the aqueous cleavage of the Si-O bond of SiF3-OSi(OH)3 (a cluster model of SiO2) by HF with HCl, 3 further explicit waters, etchant at 1 mol/L, its parts already together, associative path by ωB97M-V/SMD//B3LYP-D4 (remark: this method missed its lab check) → ΔE_elec of the adduct intermediate Int3 vs. separated reactants -76.9 kJ/mol, electronic energy of TS4 (Si–O bond cleavage) relative to the separated reactants -61.3 kJ/mol, electronic energy of the post-reactive complex measured from the reactants at infinite separation -62.6 kJ/mol
the aqueous cleavage of the Si-O bond of SiF3-OSO2OH (a cluster model of SiO2 in sulfuric acid) by water (helped by H3PO4), 3 further explicit waters, etchant at 1 mol/L, associative path by ωB97M-V/SMD//B3LYP-D4 (remark: this method missed its lab check) → ΔE_elec of the adduct intermediate Int3 vs. separated reactants -127.4 kJ/mol, electronic energy of TS4 (Si–O bond cleavage) relative to the separated reactants -106.1 kJ/mol, electronic energy of the post-reactive complex measured from the reactants at infinite separation -122.3 kJ/mol
water-induced Ge–O bond scission in aqueous Ge(OH)3-OGe(OH)3 (a molecular model of GeO2), 3 further explicit waters, in pure water, associative path by ωB97M-V/SMD//B3LYP-D4 (remark: this method missed its lab check) → ΔE_elec of the adduct intermediate Int3 vs. separated reactants -37.9 kJ/mol, electronic energy of TS4 (Ge–O bond cleavage) relative to the separated reactants -28.6 kJ/mol, electronic energy of the post-reactive complex measured from the reactants at infinite separation -52.5 kJ/mol
water-induced Ge–O bond scission in aqueous GeCl2(OH)-OGeH3 (a molecular model of GeO2), 3 further explicit waters, in pure water, associative path by ωB97M-V/SMD//B3LYP-D4 (remark: this method missed its lab check) → ΔE_elec of the adduct intermediate Int3 vs. separated reactants -38.4 kJ/mol, electronic energy of TS4 (Ge–O bond cleavage) relative to the separated reactants -21.6 kJ/mol, electronic energy of the post-reactive complex measured from the reactants at infinite separation -32.5 kJ/mol
Si–O bond scission in aqueous Si(OSiH3)2(OCH3)-OSiH3, a molecular model of SiO2, by H2O with the aid of H3PO4, 3 further explicit waters, etchant at 1 mol/L, associative path by ωB97M-V/SMD//B3LYP-D4 (remark: this method missed its lab check) → ΔE_elec of the adduct intermediate Int3 vs. separated reactants -10.8 kJ/mol, electronic energy of the fourth transition state relative to the separated reactants (Si-O breaks and 3 H transfers) 29.2 kJ/mol, electronic energy of the post-reactive complex measured from the reactants at infinite separation -24.9 kJ/mol
reaction of the HF2⁻ anion with GeF3–SnH3 (model compound for GeSn) that cleaves the Ge–Sn linkage in water, 3 further explicit waters, etchant at 1 mol/L, associative path by ωB97M-V/SMD//B3LYP-D4 (remark: this method missed its lab check) → electronic energy of the third intermediate relative to the separated reactants (with the bond broken and a new group on the center) 42.5 kJ/mol, electronic energy of the 4th TS (H is transferred) minus the sum of the electronic energies of the isolated reactants 59.4 kJ/mol, electronic energy of the post-reactive complex measured from the reactants at infinite separation -93.1 kJ/mol
bond-cleaving attack of water, assisted by H3PO4, on the Si–O bond of the SiON cluster model Si(NH2)(OH)2-OSiH3 in the aqueous phase, 3 further explicit waters, etchant at 1 mol/L, associative path by ωB97M-V/SMD//B3LYP-D4 (remark: this method missed its lab check) → ΔE_elec of the adduct intermediate Int3 vs. separated reactants -64.7 kJ/mol, electronic energy of TS4 (Si–O bond cleavage) relative to the separated reactants -40.2 kJ/mol, electronic energy of the post-reactive complex measured from the reactants at infinite separation -53.2 kJ/mol
the aqueous cleavage of the Ge-O bond of GeCl3-OGeH3 (a cluster model of GeO2) by HF with H3O⁺, 3 further explicit waters, etchant at 1 mol/L, its parts already together, associative path by ωB97M-V/SMD//B3LYP-D4 (remark: this method missed its lab check) → ΔE_elec of the adduct intermediate Int3 vs. separated reactants -57.8 kJ/mol, electronic energy of the fourth transition state relative to the separated reactants (Ge-O breaks and H transfer) -30.7 kJ/mol, electronic energy of the post-reactive complex measured from the reactants at infinite separation -48.5 kJ/mol
aqueous-phase silicon–oxygen bond scission by HF with H3O⁺ participation in silicon oxynitride modeled as the Si(OSiH3)2(NH2)-OSiH3 cluster, 3 further explicit waters, etchant at 1 mol/L, its parts already together, associative path by ωB97M-V/SMD//B3LYP-D4 (remark: this method missed its lab check) → ΔE_elec of the adduct intermediate Int3 vs. separated reactants -114.4 kJ/mol, electronic energy of TS4 (Si–O bond cleavage) relative to the separated reactants -92.6 kJ/mol, electronic energy of the post-reactive complex measured from the reactants at infinite separation -113.4 kJ/mol
Si–O bond cleavage in Si(OH)3-OSn(OH)3 (tin silicate cluster model) by HF2⁻ in aqueous solution, 3 further explicit waters, etchant at 1 mol/L, associative path by ωB97M-V/SMD//B3LYP-D4 (remark: this method missed its lab check; includes the metal's uptake of water; the metal may hold too few waters; forms with a further bridge, which can be much lower, were left out) → ΔE_elec of the adduct intermediate Int3 vs. separated reactants -120.5 kJ/mol, electronic energy of the fourth transition state relative to the separated reactants (Si-O breaks and H transfer) -102.3 kJ/mol, electronic energy of the post-reactive complex measured from the reactants at infinite separation -138.0 kJ/mol
water-induced Si–O bond scission in aqueous Si(OSiH3)2(OCH3)-OSiH3 (a molecular model of SiO2), 3 further explicit waters, in pure water, associative path by ωB97M-V/SMD//B3LYP-D4 (remark: this method missed its lab check) → ΔE_elec of the adduct intermediate Int3 vs. separated reactants 8.7 kJ/mol, electronic energy of the adduct formed as the fourth intermediate, taking the reactants at infinite separation as zero 9.7 kJ/mol, electronic energy of TS4 (Si–O bond cleavage) relative to the separated reactants 10.3 kJ/mol, electronic energy of the post-reactive complex measured from the reactants at infinite separation -28.2 kJ/mol
rupture of the Si–N linkage of Si(OH)F2–NHSiH3 (a molecular model of silicon nitride) on reaction with the F⁻ ion in water, 3 further explicit waters, etchant at 1 mol/L, associative path by ωB97M-V/SMD//B3LYP-D4 (remark: this method missed its lab check) → ΔE_elec of the adduct intermediate Int3 vs. separated reactants -103.4 kJ/mol, electronic energy of TS4 (Si–N bond cleavage) relative to the separated reactants -83.8 kJ/mol, electronic energy of the post-reactive complex measured from the reactants at infinite separation -113.8 kJ/mol
the aqueous cleavage of the Si-N bond of Si(NH2)2-NH in the ring Si(NH2)2NH(SiH2NH) (a cluster model of silicon nitride) by water (helped by H3PO4), 3 further explicit waters, etchant at 1 mol/L, associative path by ωB97M-V/SMD//B3LYP-D4 (remark: this method missed its lab check) → ΔE_elec of the adduct intermediate Int3 vs. separated reactants -153.8 kJ/mol, electronic energy of the fourth transition state relative to the separated reactants (Si-O forms and H transfer) -118.6 kJ/mol, electronic energy of the adduct formed as the fourth intermediate, taking the reactants at infinite separation as zero -199.5 kJ/mol, E_el(TS5, Si–O cleavage) − E_el(separated reactants) -108.3 kJ/mol, relative electronic energy of adduct IM5 (separated reactants as zero) -161.7 kJ/mol, electronic energy of the sixth transition state relative to the separated reactants (Si-N breaks) -149.1 kJ/mol
aqueous-phase reaction of HF2⁻ with Si(OH)F2-SiH3 (Si cluster model) that breaks the Si-Si bond, 3 further explicit waters, etchant at 1 mol/L, associative path by ωB97M-V/SMD//B3LYP-D4 (remark: this method missed its lab check) → electronic energy of the third intermediate relative to the separated reactants (with the bond broken and a new group on the center) -28.1 kJ/mol, electronic energy of the 4th TS (H is transferred) minus the sum of the electronic energies of the isolated reactants -25.2 kJ/mol, electronic energy of the fourth intermediate relative to the separated reactants (with the bond broken and a new group on the center) -38.8 kJ/mol, electronic energy of the fifth transition state relative to the separated reactants (2 H transfers) -33.0 kJ/mol, electronic energy of the post-reactive complex measured from the reactants at infinite separation -196.5 kJ/mol
aqueous-phase reaction of HF with the cyclic silicon nitride cluster Si(NH2)2NH(SiH2NH)2 that breaks the Si–N bond of Si(NH2)2-NH, 3 further explicit waters, etchant at 1 mol/L, associative path by ωB97M-V/SMD//B3LYP-D4 (remark: this method missed its lab check) → ΔE_elec of the adduct intermediate Int3 vs. separated reactants -82.7 kJ/mol, electronic energy of the adduct formed as the fourth intermediate, taking the reactants at infinite separation as zero -82.6 kJ/mol, electronic energy of TS4 (Si–N bond cleavage) relative to the separated reactants -75.6 kJ/mol, electronic energy of the post-reactive complex measured from the reactants at infinite separation -152.5 kJ/mol
aqueous Si-N scission of Si(OH)3-N(SiH3)2 (SiN cluster model) by 2 HF, 3 further explicit waters, etchant at 1 mol/L, its parts already together, associative path by ωB97M-V/SMD//B3LYP-D4 (remark: this method missed its lab check) → ΔE_elec of the adduct intermediate Int3 vs. separated reactants -40.6 kJ/mol, electronic energy of the fourth transition state relative to the separated reactants (Si-N breaks and 2 H transfers) -24.3 kJ/mol, electronic energy of the post-reactive complex measured from the reactants at infinite separation -78.5 kJ/mol
Si–O bond cleavage in SiF3-OGe(OH)3 (a cluster model of SiGe oxide) by H3PO4 in aqueous solution, 3 further explicit waters, etchant at 1 mol/L, associative path by ωB97M-V/SMD//B3LYP-D4 (remark: this method missed its lab check) → ΔE_elec of the adduct intermediate Int3 vs. separated reactants -71.2 kJ/mol, electronic energy of the 4th TS (H is transferred) minus the sum of the electronic energies of the isolated reactants -51.0 kJ/mol, electronic energy of the adduct formed as the fourth intermediate, taking the reactants at infinite separation as zero -54.9 kJ/mol, E_el(TS5, Si–O cleavage) − E_el(separated reactants) -40.6 kJ/mol, electronic energy of the post-reactive complex measured from the reactants at infinite separation -59.2 kJ/mol
aqueous reaction Si(NH2)2(OH)-NHSiH3 + H2F3⁻ (Si–N scission, SiN_x cluster model), 3 further explicit waters, etchant at 1 mol/L, associative path by ωB97M-V/SMD//B3LYP-D4 (remark: this method missed its lab check) → ΔE_elec of the adduct intermediate Int3 vs. separated reactants -178.0 kJ/mol, electronic energy of the 4th TS (H is transferred) minus the sum of the electronic energies of the isolated reactants -130.4 kJ/mol, electronic energy of the adduct formed as the fourth intermediate, taking the reactants at infinite separation as zero -139.9 kJ/mol, electronic energy of the fifth transition state relative to the separated reactants (H transfer) -124.1 kJ/mol, relative electronic energy of adduct IM5 (separated reactants as zero) -145.5 kJ/mol, electronic energy of the sixth transition state relative to the separated reactants (Si-N breaks) -129.8 kJ/mol
the aqueous cleavage of the Si-N bond of Si(NH2)(OH)2-N(SiH3)2 (a cluster model of silicon nitride) by acid hydrolysis with H3O⁺, 3 further explicit waters, etchant at 1 mol/L, associative path by ωB97M-V/SMD//B3LYP-D4 (remark: this method missed its lab check) → ΔE_elec of the adduct intermediate Int3 vs. separated reactants -100.0 kJ/mol, electronic energy of TS4 (Si–N bond cleavage) relative to the separated reactants -85.9 kJ/mol, electronic energy of the post-reactive complex measured from the reactants at infinite separation -102.5 kJ/mol
the aqueous cleavage of the Si-N bond of Si(NH2)2F-NHSiH3 (a cluster model of silicon nitride) by two HF, 3 further explicit waters, etchant at 1 mol/L, its parts already together, associative path by ωB97M-V/SMD//B3LYP-D4 (remark: this method missed its lab check) → ΔE_elec of the adduct intermediate Int3 vs. separated reactants -208.4 kJ/mol, electronic energy of the fourth transition state relative to the separated reactants (2 H transfers) -148.9 kJ/mol, electronic energy of the adduct formed as the fourth intermediate, taking the reactants at infinite separation as zero -177.5 kJ/mol, E_el(TS5, Si–N cleavage) − E_el(separated reactants) -142.3 kJ/mol, electronic energy of the post-reactive complex measured from the reactants at infinite separation -236.8 kJ/mol
aqueous cleavage of the Si-N bond of Si(NH2)2F-NHSiH3 (a cluster model of silicon nitride) by NH2OH (by its O), 3 further explicit waters, etchant at 1 mol/L, associative path by ωB97M-V/SMD//B3LYP-D4 (remark: this method missed its lab check) → ΔE_elec of the adduct intermediate Int3 vs. separated reactants -98.6 kJ/mol, electronic energy of the 4th TS (H is transferred) minus the sum of the electronic energies of the isolated reactants -55.6 kJ/mol, electronic energy of the adduct formed as the fourth intermediate, taking the reactants at infinite separation as zero -60.2 kJ/mol, electronic energy of the fifth transition state relative to the separated reactants (Si-O forms) -30.9 kJ/mol, relative electronic energy of adduct IM5 (separated reactants as zero) -110.2 kJ/mol, electronic energy of the sixth transition state relative to the separated reactants (H transfer) -62.5 kJ/mol
water-induced Si–O bond scission in aqueous Si(OH)F2-OSiH3 (a molecular model of SiO2), 3 further explicit waters, in pure water, associative path by ωB97M-V/SMD//B3LYP-D4 (remark: this method missed its lab check) → ΔE_elec of the adduct intermediate Int3 vs. separated reactants -17.6 kJ/mol, electronic energy of TS4 (Si–O bond cleavage) relative to the separated reactants -13.4 kJ/mol, electronic energy of the post-reactive complex measured from the reactants at infinite separation -30.3 kJ/mol
H2PO4⁻-promoted Si–O bond hydrolysis of the SiO2 cluster model Si(OSiH3)2F-OSiH3 in water, 3 further explicit waters, etchant at 1 mol/L, associative path by ωB97M-V/SMD//B3LYP-D4 (remark: this method missed its lab check) → ΔE_elec of the adduct intermediate Int3 vs. separated reactants -16.7 kJ/mol, electronic energy of TS4 (Si–O bond cleavage) relative to the separated reactants -14.1 kJ/mol, electronic energy of the post-reactive complex measured from the reactants at infinite separation -32.3 kJ/mol
the aqueous cleavage of the Ge-Sn bond of Ge(OH)3-SnH3 (a cluster model of GeSn) by HF2⁻, 3 further explicit waters, etchant at 1 mol/L, associative path by ωB97M-V/SMD//B3LYP-D4 (remark: this method missed its lab check) → electronic energy of the third intermediate relative to the separated reactants (with the bond broken and a new group on the center) 3.7 kJ/mol, electronic energy of the fourth transition state relative to the separated reactants (2 H transfers) 27.0 kJ/mol, electronic energy of the post-reactive complex measured from the reactants at infinite separation -67.2 kJ/mol